Calculated properties

## Zr2MoRu3Si3 (Amm2)
DFT (PBE) results
remark: doubtful: it includes the strain energy of another functional's geometry
formation energy: -0.74 eV atom⁻¹